Simulation summary

1. Cd2Hg3Te5 (Imm2), (100) surface, 6.9 Å film: BEEF-vdW (remark: doubtful: it includes the strain energy of another functional's geometry) surface energy γ 0.2 J/m²
2. (010)-oriented TiTaAl4 surface (Cmcm, No. 63), 6.1 Å film: DFT (r2SCAN) surface energy γ 1.9 J/m²
3. (110)-oriented NaTaN2 surface (I-42d, No. 122), 11.3 Å film: HISS (remark: doubtful: it includes the strain energy of another functional's geometry) surface energy γ 2.1 J/m²
4. (001)-oriented Pd2Au4In3 surface (C2/c, No. 15), 7.6 Å film: PET-OMat-S (machine-learned potential) surface energy γ 0.7 J/m²
5. (10-10)-oriented HfPtGe surface (P-62m, No. 189), 17.4 Å film: HISS (remark: doubtful: it includes the strain energy of another functional's geometry) surface energy γ 2.4 J/m²
6. Fe3Pt2Ni (P4/mmm), (110) surface, 5.6 Å film: hybrid DFT (HSE06) (remark: doubtful: it includes the strain energy of another functional's geometry) surface energy γ 2.0 J/m²
7. (100)-oriented Co3Ga2Ge2 surface (Immm, No. 71), 3.9 Å film: hybrid DFT (HSE06) (remark: doubtful: it includes the strain energy of another functional's geometry) surface energy γ 1.5 J/m²
8. (100)-oriented MgZn2S3 surface (Cmc21, No. 36), 17.4 Å film: hybrid DFT (HSE06) surface energy γ 0.4 J/m²
9. (110)-oriented ZrIrPdAl surface (F-43m, No. 216), 9.0 Å film: DFT (LDA) (remark: doubtful: it includes the strain energy of another functional's geometry) surface energy γ 1.8 J/m²
10. Ca2Au6Sb (P-3m1), (10-10) surface, 5.5 Å film: SevenNet-l3i5 (machine-learned potential) surface energy γ 0.6 J/m²
11. FeB-type TiSi (Pnma), (110) surface, 6.3 Å film: PET-OMAD-S (machine-learned potential) surface energy γ 2.0 J/m²
12. (10-11)-oriented InGeBr3 surface (R-3, No. 148), 12.2 Å film: hybrid DFT (HSE06) (remark: doubtful: it includes the strain energy of another functional's geometry) surface energy γ 0.0 J/m²
13. (110)-oriented Heusler ZrCu2In surface, 6.7 Å film: DFT-PBEsol surface energy γ 1.7 J/m²
14. (010)-oriented V3Cr surface (Immm, No. 71), 8.3 Å film: vdW-DF-cx (remark: doubtful: it includes the strain energy of another functional's geometry) surface energy γ 3.1 J/m²
15. RbO4Br (Pnma), (100) surface, 9.4 Å film: DFT-PBEsol surface energy γ 0.2 J/m²
16. (010)-oriented Nb11Mo surface (Cmmm, No. 65), 6.9 Å film: r²SCAN+D3(BJ)-ATM surface energy γ 2.5 J/m²